Simulation summary

compound, case, functional, remark, result
β-phase Si3N4 (0001) surface functionalized with NH2 at 6.0 groups/nm² and NH at 6.0 groups/nm², "etch step (*N)2(*NH)SnF + HF(g) + H2O(g) → (*N)2SnF2···*NH2 + H2O(g) (HF adding across the Sn-N back bond (to *NH), with H2O as the proton's relay; Sn in place of the reacting Si atom), 1.50 nm² cell", RPBE//r2SCAN+rVV10, not checked against measurements, simultaneous adsorption energy of both reactant molecules (below zero when bound) -0.66 eV
amorphous SiO2 bearing 2.1 trimethylsiloxy groups and 2.1 OH groups per nm², "etch step (*O)3Si(OSi(CH3)3) + HF(g) + HF(g) → (*O)2SiF(OSi(CH3)3) + *OH + HF(g) (HF breaking the Si-O back bond, with a second HF as the proton's relay), at the Si that starts bonded to O at 1.60, O at 1.60, O at 1.66 and O at 1.66 Å, whose 1.66 Å bond breaks, 1.45 nm² cell", rev-vdW-DF2//r2SCAN+rVV10, not checked against measurements; one patch of a glass that a learned potential made; one site of one small amorphous model; the reference surface relaxed to a lower form, "simultaneous adsorption energy of both reactant molecules (below zero when bound) -0.93 eV; energy of the separated products relative to the separated reactants -0.75 eV; reaction energy E_rxn (separated reactants to separated products, best of the sites sampled) -1.33 eV; reaction energy from separated reactants to adsorbed products -1.26 eV"